Calculated properties

When LaCsTe2 [R-3m, #166] (compare: mixture) is calculated with PBEsol against the same mixture relaxed again, the energy in PBEsol above the mixture of its competing phases is -79 meV per atom. When CrTiAs [P-62m, #189] (compare: mixture) is calculated with PBEsol against the same mixture relaxed again, the energy in PBEsol above the mixture of its competing phases is -2 meV per atom. When Ag3BiTe3 [R-3] (compare: mixture) is calculated with PBEsol against the same mixture relaxed again, the energy in PBEsol above the mixture of its competing phases is 33 meV per atom. We ran PBEsol against the same mixture relaxed again on güggenite (MgCu2O3) (compare: mixture) and found that its energy in PBEsol above the mixture of its competing phases is 48 meV per atom. When RhSc3C4 [C2/m, #12] (compare: mixture) is calculated with PBEsol against the same mixture relaxed again, the energy in PBEsol above the mixture of its competing phases is -59 meV per atom. When Al3TcTh2 [P63/mmc, #194] (compare: mixture) is calculated with PBEsol against the same mixture relaxed again, the energy in PBEsol above the mixture of its competing phases is -38 meV per atom. When Ga6Fe6Nd [Immm, #71] (compare: mixture) is calculated with PBEsol against the same mixture relaxed again, the energy in PBEsol above the mixture of its competing phases is -21 meV per atom. When Y3InN [Pm-3m] (compare: mixture) is calculated with PBEsol against the same mixture relaxed again, the energy in PBEsol above the mixture of its competing phases is -126 meV per atom. We ran PBEsol against the same mixture relaxed again on Zr2HfC3 [P-3m1, #164] (compare: mixture) and found that its energy in PBEsol above the mixture of its competing phases is 2 meV per atom. When Al3Cr [I4/mmm, #139] (compare: mixture) is calculated with PBEsol against the same mixture relaxed again, the energy in PBEsol above the mixture of its competing phases is -64 meV per atom.